formula & symmetry & system & functional & remark & result \\
\hline
alpha-Al2O3 & R-3c & Cd on Al's site, charge +1, spin 1, about C3 symmetry, nucleus: O with 4 Al at 1.86 to 1.98 Å, 2.6 Å from the atom with the most spin, mean of 3 alike & r2SCAN on HSE06 geometries & in a test radical the isotropic part was over 25% off the all-electron value & a$_{iso}$(¹⁷O) -3.51 MHz; axial component of the ¹⁷O hyperfine tensor, (A∥ − A$_{iso}$)/2 -3.71 MHz \\
monoclinic HfO2 & P21/c & Al on Hf's site next to interstitial Cu, charge +3, spin 1/2, about C1 symmetry, nucleus: O with 3 Hf at 2.05 to 2.14 Å, 2.53 Å from the atom with the most spin & DD-PBE0 on HSE06 geometries & - & a$_{iso}$(¹⁷O) -18.7 MHz; axial component of the ¹⁷O hyperfine tensor, (A∥ − A$_{iso}$)/2 -21.2 MHz; electric quadrupole interaction constant eQV_zz/h of O-17 -1.32 MHz; net unpaired spin inside the atomic Voronoi polyhedron 0.124 electrons \\
monoclinic ZrO2 & P21/c & Nb on Zr's site next to a vacancy of O, charge -1, spin 1, on the O site with 4 Zr at a mean 2.21 Å, about C1 symmetry, nucleus: O with 3 Zr at 2.14 to 2.23 Å and 1 Nb at 2.25 Å, 2.25 Å from the atom with the most spin & r2SCAN on HSE06 geometries & in a test radical the isotropic part was over 25% off the all-electron value & a$_{iso}$(¹⁷O) -1.70 MHz; axial component of the ¹⁷O hyperfine tensor, (A∥ − A$_{iso}$)/2 1.22 MHz \\